Computed values

Compound, Symmetry, Functional, Result
Ba2Ni5Zn12, R-3m, r2SCAN, atomic volume 16.0 Å³/atom
LaRh2Pt, "R-3m, no. 166", r2SCAN, 400–700 nm absorption cross section per volume of a sphere in water in the small-particle limit 13 μm²/μm³; 700–1350 nm absorption cross section per volume of a sphere in water in the small-particle limit 3.4 μm²/μm³
Hf3C2Sb, P63/mmc, r2SCAN, ΔH_f -0.93 eV per atom
Ca3NiAl3Sn2, "P-62m, no. 189", r2SCAN, "lightness (L*) 79; a* value 1; b* (CIELAB color) 8; CIE 1976 a,b chroma 8"
Ca2IrZn2, "C2/m, no. 12", r2SCAN, density of states at the Fermi energy 0.43 per eV per atom
La4CuGa3, P4/mmm, r2SCAN, magnetic moment per atom 0.00 μB per atom
Li2PuF8, "I4/mmm, no. 139", r²SCAN+U, calculated E_gap 1.00 eV
Cu5Sn, "C2, no. 5", r2SCAN, "plasma energy 6.78 eV; Fermi-surface rms average of v_F 8.99 ×10⁵ m/s; resistivity–mean free path product (ρλ) 10.1 ×10⁻¹⁶ Ω m²; ħω_p,min 6.56 eV; highest plasma frequency ω_p in any direction 6.98 eV; ρ × λ (best axis) 9.27 ×10⁻¹⁶ Ω m²"
MgAu2, "C2/m, no. 12", r2SCAN, calculated E_gap 0.00 eV
PdGa2Br6Cl2, "C2/m, no. 12", r²SCAN+rVV10, distance to the convex hull 0.0 meV/atom; crystal binding energy relative to isolated atoms 2.88 eV per atom; D_calc 4.05 g/cm³
BaRu2C2, "Fddd, no. 70", r2SCAN, Ru–C nearest-neighbor distance 2.08 Å; Ba–Ru nearest-neighbor distance 3.04 Å
YAu4Al8Si, "I4/mmm, no. 139", r2SCAN, unscreened Drude plasma energy 4.43 eV; lowest principal unscreened plasma frequency 3.59 eV; lowest plasmon energy ħω_pl 15.72 eV; solar energy absorption of an opaque layer 41 %; visible light transmission (VLT) through a 10 nm film 32 %; spectral width of the hyperbolic regime 0.00 eV
KBi(CO3)2, "C2/c, no. 15", r2SCAN, calculated E_gap 4.76 eV
FrFeSe2, "C2/c, no. 15", r²SCAN+rVV10, conduction-band effective mass 4.80 m_0
AuSn5P4, I4/mmm, r2SCAN, barycentre of the filled part of the P 3p band referenced to the Fermi energy -3.44 eV
NaB6C6N12H30I, "R-3, no. 148", r²SCAN+rVV10, C11 23.7 GPa; C12 8.8 GPa; C13 13.0 GPa; C33 31.9 GPa; C44 7.5 GPa; C14 0.3 GPa